{"formula": "hcp Al", "case": "substitutional Mn, substituted fraction x = 1/48", "xc": "DFT (PBEsol)", "substitutional energy [eV]": -0.1}
{"formula": "güggenite (MgCu2O3)", "case": "(0 1 0) slab, t_film = 9.5 Å", "xc": "DFT (PBE)", "mean distance to the closest neighbouring atom [Å]": 1.963, "slab thickness between the outermost nuclei [Å]": 7.685, "shortest interatomic distance d_min [Å]": 1.904}
{"formula": "CuO", "sg": "#131", "case": "F at the O position, substituted fraction x = 1/16", "xc": "rev-vdW-DF2", "remark": "doubtful: it includes the strain energy of another functional's geometry", "substitutional energy [eV]": -0.4}
{"formula": "ScAl5N6", "sg": "#157", "xc": "DFT (PBE)", "remark": "doubtful: the cell and its end members may not have kept one structure", "mixing enthalpy with respect to P63mc AlN and P63mc ScN [meV atom⁻¹]": 54.63}